Calculated properties

## orthorhombic W$_{2}$Co$_{2}$SiB [Cmcm, orthorhombic]
the learned potential PET-OMATPES, at its own relaxed structure and not DFT's results
equilibrium volume predicted by a machine-learned interatomic potential: 11.14 Å³/atom
formation energy ΔE$_{f}$ with structures relaxed and evaluated by a machine-learned interatomic potential: -0.183 eV/atom
ΔE$_{MLIP}$ vs. competing phases (all phases MLIP-relaxed): 182 meV atom⁻¹

## Ba3Zr2O9 [C2/m]
the learned potential PET-MAD, at its own relaxed structure and not DFT's results
equilibrium volume predicted by a machine-learned interatomic potential: 15.44 Å³/atom
formation energy ΔE$_{f}$ with structures relaxed and evaluated by a machine-learned interatomic potential: -2.945 eV/atom
ΔE$_{MLIP}$ vs. competing phases (all phases MLIP-relaxed): 90 meV atom⁻¹

## cubic TlPdCrF$_{6}$ [F-43m, cubic]
the learned potential PET-OMATPES, at its own relaxed structure and not DFT's results
equilibrium volume predicted by a machine-learned interatomic potential: 15.33 Å³/atom
formation energy ΔE$_{f}$ with structures relaxed and evaluated by a machine-learned interatomic potential: -2.275 eV/atom
ΔE$_{MLIP}$ vs. competing phases (all phases MLIP-relaxed): 46 meV atom⁻¹

## trigonal NaU$_{2}$Br$_{6}$ [P-3, trigonal]
the learned potential PET-OMATPES, at its own relaxed structure and not DFT's results
equilibrium volume predicted by a machine-learned interatomic potential: 28.94 Å³/atom
formation energy ΔE$_{f}$ with structures relaxed and evaluated by a machine-learned interatomic potential: -1.644 eV/atom
ΔE$_{MLIP}$ vs. competing phases (all phases MLIP-relaxed): 102 meV atom⁻¹